Computed values

aqueous conversion of [Si(C3H2O4)2(OH)2]²⁻ (octahedral, singlet, ligand bound by 4 carboxyl O) to [Si(C3H2O4)2(OH)2]²⁻ (trigonal bipyramidal, singlet, ligand bound by 3 carboxyl O), ligand, in any protonation state: malonate; ωB97M-V/SMD//B3LYP-D4 with no outer waters (remark: not checked against measurements); ΔG°(25 °C) 10.5 kJ/mol
aqueous conversion of [InBr2(H2O)4]⁺ (octahedral, singlet) to [InBr2(H2O)5]⁺ (pentagonal bipyramidal, singlet), balanced by liquid water; PBE0-D3(BJ)/SMD//B3LYP-D4 with no outer waters (remark: not checked against measurements); ΔG°(25 °C) 29.3 kJ/mol